Calculated properties

Calculations on Zn2SiO4 (I-42d) with DFT-PBEsol yield an effective mass of electrons of 0.33 m_0.